We ran HSE06 on S incorporated on the F sublattice (S_F) in orthorhombic YF3 (site 4c at 0.48 0.25 0.91) (remark: further charges may be stable) and found that its zero-phonon energy for hole capture at a centre of charge -1 is 5.23 eV, its E_rel (h⁺ capture at q = -1) is 1.38 eV, its avg. phonon energy (h⁺ capture at q = -1) is 47 meV, its lower limit of the Huang-Rhys parameter for hole capture at q = -1 is 29.0, its classical energy barrier for hole capture by multiphonon emission at charge -1 is 2.71 eV and its luminescence peak if a centre of charge -1 captures a hole radiatively is 3.86 eV. When the apatite-type Ba2La3Si3O12F(10-11) surface (top layer a half layer of O, then a half layer of La, O, a half layer of O and Si) is calculated with r2SCAN, the out-of-plane displacement of outer oxygen atoms (positive away from the slab centre) is -0.16 Å. When an excess electron self-trapped as a small polaron in chalcopyrite CuGaTe2 is calculated with r2SCAN+rVV10 (remark: no self-trapped carrier was found), the polaron binding energy is 0.00 eV. We ran r2SCAN with HSE06 band edges on a N vacancy (V_N) in triclinic Ca4 N4 Ti1 [P-1, No. 2] (site 2i at 0.03 0.29 0.89) (remark: further charges may be stable) and found that its emission linewidth at room temperature for electron capture by the +3 charge state is 0.39 eV. We ran HSE06 on the monoclinic Bi1 Ca1 Cu1 Se3(100) surface [P2_1/m, No. 11] (top layer Cu, then Se, from the bulk band edges) and found that its ionization energy is 5.0 eV. When rhombohedral Al2 Ba1 O7 Sb2 [R32, No. 155] is calculated with r2SCAN, the volume is 17 Å3/atom. We ran r2SCAN with HSE06 band edges on Ce on Ga's site in beta-Ga2O3 [C2/m] (site 4i at 0.34 0 0.19, in the growth that favours it most) (remark: further charges may be stable) and found that its E_form at the VBM (q = +1) is -1.32 eV. When H at an interstitial site (H_i) in orthorhombic Ag1 Se2 Y1 [P2_12_12_1, No. 19] is calculated with r2SCAN with HSE06 band edges, the transition level (1+/1−) above Ev is 1.11 eV and the transition level (1+/1−) below Ec is 0.94 eV. When the B2 RhAl(110) surface [Pm-3m, No. 221] (top layer RhAl, then RhAl) is calculated with r2SCAN, the vacuum work function is 4.9 eV. When Mg on La's site in BaLaAgSe2S [Cmcm] (in the growth that favours it most) is calculated with r2SCAN+rVV10 with HSE06 band edges (remark: further charges may be stable), the E_form at the VBM (q = 0) is 1.45 eV and the E_form at the VBM (q = -1) is 1.81 eV. We ran r2SCAN with HSE06 band edges on Zr incorporated on the Al sublattice (Zr_Al) in corundum (Al2O3) and found that its donor level (1+/0) above Ev is 6.27 eV, its donor ionization energy (1+/0) is 1.82 eV, its acceptor ionization energy (0/1−) is 7.46 eV and its acceptor level (0/1−) below Ec is 0.64 eV. We ran r2SCAN+rVV10 on monoclinic Hg1 O8 Te2 U1 [C2/m, No. 12] and found that its energy above the ground-state hull is 29 meV atom⁻¹, its cohesive energy Ec is 4.61 eV atom⁻¹, its crystal density is 7.24 g cm⁻³ and its formation energy E_f calculated with spin–orbit coupling (SOC) is -1.735 eV atom⁻¹. We ran r2SCAN with HSE06 band edges on O incorporated on the As sublattice (O_As) in monoclinic As1 Rh2 Sb1 Ti2 [Pm, No. 6] (site 1a at 0.25 0 0.24, in the growth that favours it most) (remark: further charges may be stable) and found that its formation energy for EF in the middle of the band gap is 4.70 eV. When antisite Al on the N sublattice (Al_N) in beta-Ca3Al2N4 (site 8f at 0.12 0.32 0.02) is calculated with DD-RSH-CAM, the donor level (1+/0) above Ev is 2.17 eV, the donor ionization energy (1+/0) is 2.32 eV, the acceptor ionization energy (0/1−) is 2.88 eV, the acceptor level (0/1−) below Ec is 1.61 eV, the double acceptor level (1−/2−) above Ev is 3.56 eV and the double acceptor level (1−/2−) below Ec is 0.93 eV. We ran r2SCAN+rVV10 with HSE06 band edges on an As vacancy (V_As) in anorpiment (As2S3) (site 2i at 0.06 0.14 0.33) and found that its no. of unpaired e⁻ (charge +1) is 0.00, its no. of unpaired e⁻ (charge 0) is 1, its no. of unpaired e⁻ (charge -1) is 0.00 and its no. of unpaired e⁻ (charge -3) is 0.00. We ran r2SCAN with HSE06 band edges on an O vacancy (V_O) in monoclinic RbTaO3 (site 4i at 0.12 0 0.45) and found that its no. of unpaired e⁻ (charge +2) is 0.00, its no. of unpaired e⁻ (charge +1) is 1 and its no. of unpaired e⁻ (charge 0) is 0.00.